Simulation summary

DFT-PBEsol predicts that monoclinic Ag1 Ga2 Sc8 in No. 12 has a shortest distance between two atoms of 2.741 Å. DFT-HSE06 gives the neutral point defect V_{C} (next to 1 Mo, 2 W and 3 Zr) in monoclinic C4 Mo1 W1 Zr2 in No. 10 (vs. pure elements, 32 atoms/cell) (remark: doubtful: it includes the strain energy of another functional's geometry) a defect formation energy of 0.0 eV. HISS predicts that the point defect Sc_{Zn} (site 2 of 2) in monoclinic O8 Ta2 Zn3 in No. 15 (substituted fraction x = 1/6) (remark: doubtful: the result may have an error that comes from the set-up or the analysis) has a largest spin moment on one atom of 0.422 μB. DFT-PBEsol predicts that the neutral point defect V_{Ti} (site 2 of 2) in rhombohedral Hf3 N8 Ta1 Ti4 in No. 166 (vs. pure elements, 32 atoms/cell) has a defect formation energy of 3.2 eV. HISS gives the (100) surface plane of monoclinic Ga1 I5 Na4 in No. 12 (19.7 Å thick film) a theoretical band gap of 3.9 eV. DFT-PBEsol predicts that the (100) surface of RuCu5 in C2/m (15.4 Å film) has a work function of 4.8 eV. DFT-r2SCAN predicts that the neutral point defect C_{i} in hexagonal Ni2 W1 in No. 191 (nickel-rich, 36 atoms/cell) has a defect formation energy of 0.4 eV. DFT-HSE06 predicts that the neutral point defect V_{Ti} in tetragonal Ag1 Al2 Ti1 in No. 119 (vs. pure elements, 36 atoms/cell) (remark: doubtful: it includes the strain energy of another functional's geometry) has a defect formation energy of 1.3 eV. DFT-HSE06 gives a 2D slab of Ag2 Cd1 P2 S6 an electron affinity of 3.6 eV. DFT-HSE06 predicts that the point defect Mn_{Si} in tetragonal Hf1 Ni2 Si2 in No. 139 (substituted fraction x = 1/10) (remark: doubtful) has a substitution energy of 2.5 eV. r2SCAN+rVV10 gives the (010) surface plane of monoclinic disodium cyanamide in No. 12 (14.8 Å thick film) an ionization energy of 4.5 eV. DFT-HSE06 gives the (10-10) surface plane of hexagonal strontium nickelate in No. 186 (4.6 Å thick film) a surface energy of 0.7 J/m2.